DFT results

| Crystal | Symmetry | Theory | MLIP-predicted bulk modulus (Reuss average) at room temperature [GPa] |
|---|---|---|---|
| NiAlSi2 | P3m1 | a learned potential, Reuss's bound at 300 K, on a structure that the potential relaxed and DFT didn't | 121.9 |
| ScCu4P2 | P4_2/mnm, no. 136 | a learned potential, Reuss's bound at 300 K, on a structure that the potential relaxed and DFT didn't | 128.4 |
| Ca3Mg | Pm-3m, no. 221 | PET-OMAD, Reuss's bound at 300 K (on a structure that the potential relaxed and DFT didn't) | 19 |
| Na2Mo3As3 | P-6m2, no. 187 | a learned potential, Reuss's bound at 300 K, on a structure that the potential relaxed and DFT didn't | 32.7 |
| Ni3Zn3Si4 | Im-3m, no. 229 | a learned potential, Reuss's bound at 300 K, on a structure that the potential relaxed and DFT didn't | 127.5 |
| NaPd3TlS2 | R-3m, no. 166 | PET-OMAD, Reuss's bound at 300 K (on a structure that the potential relaxed and DFT didn't) | 55 |
| NdNi2As2 | I4/mmm | a learned potential, Reuss's bound at 300 K, on a structure that the potential relaxed and DFT didn't | 115.9 |
| Na3Li3Cr2F12 garnet | - | a learned potential, Reuss's bound at 300 K, on a structure that the potential relaxed and DFT didn't | 42.4 |